DFT results

- Cs₃AlO₃ (C2/m): r²SCAN net magnetic moment 0.00 μB per atom
- Mn₆Au₂Sn (P4/mmm): r²SCAN net magnetic moment 0.00 μB per atom